Calculated properties

DFT-PBEsol gives ordered Sc0.4In0.2Ga0.4N [No. 2] (ordering with P-1 symmetry, 44% of pairs unlike) a density of 6.372 g/cm³, a mean distance to the nearest neighbour of 2.127 Å, a lattice constant a of 5.368 Å, a lattice constant b of 5.430 Å and a lattice constant c of 8.179 Å. DFT-PBEsol gives MnAg2Ga [No. 123] a density of 9.147 g/cm³, a mean distance to the nearest neighbour of 2.749 Å, a lattice constant a of 3.887 Å, a lattice constant c of 4.090 Å and a mean distance from the Ag site to its 12 nearest neighbours of 2.797 Å. DFT (r2SCAN) gives Mn3Se4 [No. 227] (remark: not the ground state) a density of 5.085 g/cm³, a mean distance to the nearest neighbour of 2.528 Å, a lattice constant a of 10.79 Å and a mean distance from the Mn site to its first shell of neighbours of 2.580 Å. DFT-PBEsol gives MnAu2In [No. 47] a density of 13.50 g/cm³, a mean distance to the nearest neighbour of 2.832 Å, a lattice constant a of 3.684 Å, a lattice constant b of 4.303 Å, a lattice constant c of 4.374 Å and a mean distance from the In site to its 12 nearest neighbours of 2.920 Å. DFT-PBEsol gives CuAgAsO3 [Pc] a density of 6.593 g/cm³, a mean distance to the nearest neighbour of 1.888 Å, a lattice constant a of 5.854 Å, a lattice constant b of 5.899 Å, a lattice constant c of 9.749 Å and a β of the conventional cell of 118.3 °. DFT-PBEsol predicts that Ba3SrAu2O [Cmmm] has a density of 6.905 g/cm³, a mean distance to the nearest neighbour of 2.830 Å, a lattice constant a of 7.292 Å, a lattice constant b of 16.43 Å and a lattice constant c of 7.302 Å. DFT (r2SCAN) predicts that HfNbCS [No. 164] has a density of 9.165 g/cm³, a mean distance to the nearest neighbour of 2.342 Å, a lattice constant a of 3.356 Å and a lattice constant c of 23.43 Å. DFT (r2SCAN) predicts that Lu2GaSi2 [No. 71] has a density of 8.332 g/cm³, a mean distance to the nearest neighbour of 2.636 Å, a lattice constant a of 3.942 Å, a lattice constant b of 5.797 Å, a lattice constant c of 8.300 Å and a mean distance from the Ga site to its 4 nearest neighbours of 2.611 Å. DFT (r2SCAN) gives Ag2CuBi3 [No. 156] a density of 10.26 g/cm³, a mean distance to the nearest neighbour of 2.869 Å, a lattice constant a of 3.424 Å, a lattice constant c of 14.45 Å and a mean distance from the Bi site to its first shell of neighbours of 3.321 Å. DFT (r2SCAN) predicts that LaSiO [No. 166] has a density of 5.022 g/cm³, a mean distance to the nearest neighbour of 2.407 Å, a lattice constant a of 3.965 Å, a lattice constant c of 26.67 Å and a mean distance from the La site to its 4 nearest neighbours of 2.403 Å. DFT (r2SCAN) gives Mo4Pd3Pt [Fmm2] a density of 12.38 g/cm³, a mean distance to the nearest neighbour of 2.723 Å, a lattice constant a of 5.449 Å, a lattice constant b of 8.930 Å, a lattice constant c of 9.905 Å and a mean distance from the Mo site to its 12 nearest neighbours of 2.773 Å. r²SCAN+rVV10 gives PbAg2C2O6 [P-3] a density of 5.835 g/cm³, a mean distance to the nearest neighbour of 1.583 Å, a lattice constant a of 5.473 Å, a lattice constant c of 5.956 Å and a mean distance from the Pb site to its 6 nearest neighbours of 2.521 Å. DFT (r2SCAN) predicts that WIn2OF5 [No. 107] has a density of 5.234 g/cm³, a mean distance to the nearest neighbour of 2.110 Å, a lattice constant a of 5.964 Å, a lattice constant c of 9.356 Å and a mean distance from the In site to its 12 nearest neighbours of 3.127 Å. DFT (r2SCAN) predicts that Sr2Pd3MgBi4 [No. 115] has a density of 8.545 g/cm³, a mean distance to the nearest neighbour of 2.949 Å, a lattice constant a of 4.708 Å, a lattice constant c of 11.88 Å and a mean distance from the Mg site to its 4 nearest neighbours of 2.886 Å. Experimentally, unstrained TiAl3 (I4/mmm) has a density of 3.4 g/cm³. DFT (r2SCAN) gives L12 titanium trialuminide (uniaxial [110] strain of -1%) a density of 3.482 g/cm³, a mean distance to the nearest neighbour of 2.768 Å, a shortest distance from Al to its first shell of neighbours of 2.768 Å, a longest distance from Al to its first shell of neighbours of 2.800 Å and a mean transverse strain of 0.205 %. DFT (r2SCAN) gives Au4AgSb [No. 65] a density of 14.92 g/cm³, a mean distance to the nearest neighbour of 2.891 Å, a lattice constant a of 5.038 Å, a lattice constant b of 9.074 Å, a lattice constant c of 4.955 Å and a mean distance from the Sb site to its 14 nearest neighbours of 3.119 Å. hybrid DFT (HSE06) predicts that Al3B2P5 [No. 119] has a density of 2.579 g/cm³, a mean distance to the nearest neighbour of 2.188 Å, a lattice constant a of 3.548 Å, a lattice constant c of 26.33 Å and a mean distance from the P site to its 4 nearest neighbours of 2.215 Å. DFT (r2SCAN) predicts that InAt [Fm-3m] has a density of 6.103 g/cm³, a mean distance to the nearest neighbour of 3.535 Å, a lattice constant a of 7.071 Å and a mean distance from the In site to its 6 nearest neighbours of 3.535 Å. DFT (r2SCAN) gives PbMn2S6 [No. 162] (remark: not the ground state) a density of 4.604 g/cm³, a mean distance to the nearest neighbour of 2.374 Å, a lattice constant a of 6.211 Å, a lattice constant c of 5.499 Å and a mean distance from the Mn site to its 6 nearest neighbours of 2.318 Å. DFT-PBEsol predicts that NbIr8 [No. 139] has a density of 21.00 g/cm³, a mean distance to the nearest neighbour of 2.713 Å, a lattice constant a of 8.181 Å, a lattice constant c of 3.854 Å and a mean distance from the Ir site to its 12 nearest neighbours of 2.727 Å. DFT (r2SCAN) predicts that AgAuGa2S8 [No. 2] has a density of 4.955 g/cm³, a mean distance to the nearest neighbour of 2.262 Å, a lattice constant a of 6.005 Å, a lattice constant b of 6.179 Å, a lattice constant c of 7.281 Å and a mean distance from the S site to its first shell of neighbours of 2.648 Å. DFT-PBEsol gives AgCo8 [No. 139] a density of 9.645 g/cm³, a mean distance to the nearest neighbour of 2.376 Å, a lattice constant a of 7.515 Å, a lattice constant c of 3.532 Å and a mean distance from the Ag site to its 12 nearest neighbours of 2.583 Å. DFT-PBEsol gives ZrZnSnAl [No. 47] a density of 6.862 g/cm³, a mean distance to the nearest neighbour of 2.893 Å, a lattice constant a of 4.087 Å, a lattice constant b of 4.096 Å, a lattice constant c of 4.370 Å and a mean distance from the Sn site to its 12 nearest neighbours of 2.960 Å. DFT (r2SCAN) gives Ti4Nb4W4CoCu3 [P-43m] a density of 10.35 g/cm³, a mean distance to the nearest neighbour of 2.711 Å, a lattice constant a of 6.287 Å and a mean distance from the W site to its 8 nearest neighbours of 2.722 Å.